Computed values

formula & space group & system & theory & remark & result \\
\hline
HfZrO$_{4}$ (HZO) & Pc, #7 & S$_{\mathrm{O}}$, O site, CN = 2 Hf + 1 Zr, ⟨d⟩ = 2.11 Å, M = 0 μB (q = +2) and 1 μB (q = +1), metastable geometry for q = +1 & DD-r2SCAN & a lower electronic state was found; one charge is never the lowest (negative U); one vibration describes it poorly; such values missed their lab check & Huang–Rhys factor in charge state +2, starting from the geometry of charge state +1 45; ħω_eff, charge state q = +2, along the +2/+1 configuration coordinate 58 meV; Huang–Rhys factor in charge state +1, starting from the geometry of charge state +2 100; ħω_eff, charge state q = +1, along the +2/+1 configuration coordinate 27 meV \\
β-silicon nitride & P6$_{3}$/m, #176 & C$_{\mathrm{Si}}$-Ge$_{\mathrm{Si}}$ complex, total magnetic moment 0 μB for q = -2 and 1 μB for q = -3, metastable configuration at q = -2 & HISS & one charge is never the lowest (negative U); one vibration describes it poorly; such values missed their lab check & Huang–Rhys factor in charge state -2, starting from the geometry of charge state -3 28; ħω_eff, charge state q = -2, along the -2/-3 configuration coordinate 62 meV; ħω_eff, charge state q = -3, along the -2/-3 configuration coordinate 55 meV; emission FWHM at 0 K for hole capture in charge state -3 0.41 eV \\
α-quartz SiO2 & P3221 & Al on Si's site next to interstitial H, net spin 0 μB at charge 0 and 1 μB at charge -1 & r²SCAN & one charge is never the lowest (negative U); one vibration describes it poorly; from an extrapolated curve; such values missed their lab check & Huang–Rhys factor in charge state -1, starting from the geometry of charge state 0 76 \\
4H-silicon carbide & P6$_{3}$mc, #186 & Mg$_{\mathrm{Si}}$-F$_{\mathrm{i}}$ complex, Si_h site, net magnetic moment 0 μB at q = -1 and 1 μB at q = -2, not the lowest-energy form but a metastable one at q = -1 & DD-r2SCAN & a lower electronic state was found; one charge is never the lowest (negative U); one vibration describes it poorly; from an extrapolated curve; such values missed their lab check & Huang–Rhys factor in charge state -2, starting from the geometry of charge state -1 110 \\